Calculated properties

Ge39TcTe8Se32 (#1) / r2SCAN / formation enthalpy -0.12 eV/atom
SrSn3Sb4 (Pnma) / r2SCAN+rVV10 / total magnetic moment per atom 0.00 μB per atom
Sr2VO4 (#139) / r2SCAN+U / B0 136 GPa
Ag2MgSiSe3S (Cm) / r2SCAN / shallow-donor binding energy in the hydrogenic effective-mass approximation 39.2 meV / orbit radius of a donor electron in the hydrogenic model 21.8 angstrom / total (electronic + ionic) dielectric constant ε0 for screening of a point charge 8.4
Ca2CuO3 (Immm) / HSE06 (on a learned potential's structures, which DFT didn't relax again where its forces were small, with any size correction from that potential's own relaxations, and in HSE06's lattice) (remark: here with no correction for the supercell's size) / HSE06 hybrid-functional 3D percolation barrier for oxygen vacancy hopping 2.05 eV
Y6ThSe8 (Cmmm) / r2SCAN / formation enthalpy -2.04 eV/atom
LiCa2Rh2 (Immm) / r2SCAN / density 4.73 g/cm³ / formation energy with respect to competing phases -3 meV atom⁻¹ / cohesive energy per atom 3.65 eV/atom / Fermi-level density of states 0.35 per eV per atom
Ni2Pd (#227) / r2SCAN / atomic volume 12.1 Å3/atom
Ta2GeB3 (#63), (010) surface / r2SCAN (remark: on (010), next to Ge) / H2O dissociation barrier starting from the gas-phase molecule at the r2SCAN level 0.80 eV / r2SCAN H2O* dissociation barrier 0.93 eV / TS energy for H2O bond scission calculated with the r2SCAN meta-GGA 0.8 eV / dissociative chemisorption energy of H2O with fragments on neighbouring sites at the r²SCAN level -0.06 eV
CsRh28Te4 (#123) / r2SCAN+rVV10 / B0 75 GPa
Lu12Zr10O34(BO4)(PO4) (Cm) / r2SCAN / formation enthalpy -3.57 eV/atom
PbNb2O6 (C2/c) / r2SCAN+rVV10 / total magnetic moment per atom 0.00 μB per atom
ThAu2AlSi (#129) / r2SCAN / G-modulus 55 GPa / modulus of elasticity in tension 146 GPa
RbKBa5Nb8O26 (#44) / r2SCAN / density 5.29 g/cm³ / cohesive energy per atom 6.39 eV/atom
BiBeO(PO4) (#14), (10-1) surface / r2SCAN / surface formation energy 0.49 J m-2
Co3RuAl4 (#166) / r2SCAN / spin polarization P of the electric current (P < 0 for minority spin) 0.00 % / minimum plasma frequency over all directions 3.99 eV / largest plasma energy ħω_p along any direction 4.63 eV / ρλ product 17.1 10⁻¹⁶ Ω m² / best-axis resistivity scaling figure of merit ρ0 × λ 15.7 10⁻¹⁶ Ω m² / ρ × λ (worst-case axis) 20.7 10⁻¹⁶ Ω m²